First-principles data

gas-phase reaction SbCl2(NEtMe) → SbCl2 + NEtMe / PBE0-D3(BJ) / Sb-N bond length to the leaving ligand in the reactant: 1.985 angstrom / summed Wiberg-Mayer bond order to the departing ligand: 0.94 / relaxed force constant of the bond that breaks: 298 N/m / atoms-in-molecules (AIM) charge on the leaving ligand in the reactant: -0.45 e / electronic dissociation energy to unrelaxed fragments: 249 kJ/mol
gas-phase reaction SbH2(NCO) → SbH2 + NCO / PBE0-D3(BJ) / Sb-N bond length to the leaving ligand in the reactant: 2.031 angstrom / summed Wiberg-Mayer bond order to the departing ligand: 0.75 / relaxed force constant of the bond that breaks: 247 N/m / atoms-in-molecules (AIM) charge on the leaving ligand in the reactant: -0.65 e / electronic dissociation energy to unrelaxed fragments: 323 kJ/mol